Calculated properties

[PBEsol] K2BaIrO4 [I-4m2]: maximum spin magnetic moment on a single atom = 1.553 μB
[HSE12] GdAgSe2 [I4_1md]: maximum spin magnetic moment on a single atom = 6.873 μB
[PBEsol0] KCrTeO6 [P312], at 5 GPa: maximum spin magnetic moment on a single atom = 1.134 μB
[HSE06] Cu2FeAlO4 [P-3m1] (remark: doubtful: the run may have ended in a false, metastable or unconverged electronic or spin state): maximum spin magnetic moment on a single atom = 1.061 μB